Computed values

Crystal  Symmetry  Case  Theory  Distance between the Al-N neighbours that the load stretches most (at 0% shear strain) [Å]  Distance between the Al-N neighbours that the load stretches most (at 1.4% shear strain) [Å]  Distance between the Al-N neighbours that the load stretches most (at 3.5% shear strain) [Å]  Distance between the Al-N neighbours that the load stretches most (at 7% shear strain) [Å]  Distance between the Al-N neighbours that the load stretches most (at 10.5% shear strain) [Å]  Distance between the Al-N neighbours that the load stretches most (at 14% shear strain) [Å]
cubic AlN  #216  under (111)[-1-12] shear, all other stress components relaxed  r2SCAN  1.891  1.891  1.892  1.894  1.899  1.906